[DFT (LDA)] Tl3AsSeS2 [Cm]: aggregate shear-wave velocity VS = 1.206 km s⁻¹, Debye temperature (elastic) = 137.1 K
[DFT-PBEsol] NiIrTiSc [No. 216], point defect Sc_Ir⁰, 32-atom cell: density of states within about 0.4 eV of the Fermi energy = 0.959 states/eV per atom
[r2SCAN+rVV10] Mn₂YB₂ [No. 139], point defect Ga_B, 1 in 10: density of states within about 0.4 eV of the Fermi energy = 0.472 states/eV per atom, spin polarization P close to the Fermi level = -18.76 %, net spin magnetization integrated over the cell = 21.32 Bohr magnetons, maximum spin magnetic moment on a single atom = 2.352 Bohr magnetons
[SOGGA] Cu3ZnAl2 [Imma], neutral Al-on-Zn antisite, 24-atom cell: density of states within about 0.4 eV of the Fermi energy = 0.211 states/eV per atom
[DFT-PBEsol] In₃Cu₂RhMg₃ [No. 189]: atomic volume = 17.7 Å³ per atom
[DFT (r2SCAN)] HfCrAs₂ [No. 164], point defect Zr_Hf, 1 in 8: a = 3.710 Å, unit-cell edge length c = 6.218 Å, average of the 8 shortest interatomic distances from the doping site = 2.834 Å, change in cell volume per atom = 0.220 %
[DFT-PBEsol] ringwoodite (magnesium orthosilicate) (remark: doubtful): hole effective mass (harmonic mean over directions) = 2.747 m_e
[WC] Ga₂Co₄NbTa [No. 123]: net magnetization = 0.50 μB/atom